First-principles data

Mg₂Sb₂Sr (I4/mmm, No. 139) | SCAN | strong optical absorption onset E_onset at 10 μm⁻¹ 1.873 eV | R at 589 nm 45.15 % | n(589 nm) 4.696 | optical extinction coefficient at a wavelength of 589 nm 1.343 | n(193 nm) 0.747 | optical extinction coefficient at a wavelength of 193 nm 2.104